Calculated properties

crystal  symmetry  system  theory  result
Sr2Ta5O9  No. 123  neutral point defect V_O (site 1 of 4), 32-atom cell, from the pure elements  SevenNet-l3i5 (machine-learned potential)  formation energy 5.50 eV
Mg2ScZn  F-43m  neutral Sc vacancy, 32-atom cell  LDA  density of states within about 0.4 eV of the Fermi level 0.442 states/eV per atom